DFT results

When a slab model of the (11-20) surface of titanium(II) sulfide (thickness ≈ 8 Å) is calculated with BLYP, the density of states within about 0.2 eV of the Fermi level is 0.890 states/eV per atom.
When Sn substituting for Bi in a sheet of GeBiInTe4 (under +1% of biaxial strain in its plane, 1 in 4) is calculated with GGA-PBE, the lattice constant a is 4.377 Å, the height between the outermost atoms is 10.65 Å, the mean distance from the doped site to its 6 nearest neighbours is 3.132 Å and the change in area per atom is 0.000 %.
When a substitutional arsenic impurity at the sulfur site in ReSTe [F-43m, #216] (25% As doping) is calculated with GGA-PBEsol, the calculated gap between filled and empty levels is 0.000 eV.
When the (001) surface of monoclinic CuF2 [P21/c] (7.0 Å film) is calculated with r²SCAN, the density of states within about 0.2 eV of the Fermi level is 0.635 states/eV per atom.
When Pt4SSe4Te3 [P3m1, #156] is calculated with PBE+D3(BJ), the lattice constant a is 3.860 Å and the lattice constant c is 19.42 Å.
When HfNb2Zr3C3N3 [P31m, #157] is calculated with SevenNet-l3i5 (machine-learned potential), the volume is 12.1 Å³/atom.
When the (110) surface of AgCuNiSn [F-43m] (8.9 Å film) is calculated with GGA-PBE, the density of states within about 0.2 eV of the Fermi level is 0.462 states/eV per atom.
When the (110) surface of ZrTiSi4 [F222] (8.6 Å film) is calculated with GGA-PBE, the work function is 3.98 eV.
When a neutral vacancy (site 2 of 2) in 2H graphite (carbon) (48-atom supercell, elemental reference states) is calculated with CHGNet 0.3.0 (machine-learned potential) (remark: doubtful: it includes the strain energy of another functional's geometry), the formation energy is 6.33 eV.
When Mg2GeSiN4 [Pc, #7] is calculated with GGA-PBEsol, the volume is 11.2 Å³/atom.
We ran r²SCAN on ScNb2VB4 [Amm2, #38] and found that its density of states within about 0.4 eV of the Fermi level is 0.421 states/eV per atom.
When the (110) face of Sc3In2N5 [I4/mmm, #139] (t_film = 9.2 Å) is calculated with r²SCAN, the ionization potential is 4.28 eV.
When a substitutional carbon impurity at the nitrogen site (site 3 of 8) in YAl3N4 [Cm, #8] (12.5% C doping) is calculated with GGA-PBEsol, the net spin moment of the cell is 1 μB and the largest spin moment on one atom is 0.421 μB.
When the (100) face of WMo3N2 [Imm2, #44] (t_film = 6.3 Å) is calculated with GGA-PBEsol, the surface energy is 2.38 J/m2.
We ran GGA-PBEsol on Zr3CN2 [Immm] and found that its volume is 12.1 Å³/atom.
We ran GGA-PBE on the (10-10) face of lithium hexafluorohafnate [P-31m, #162] (t_film = 4.3 Å) and found that its ionization potential is 8.51 eV.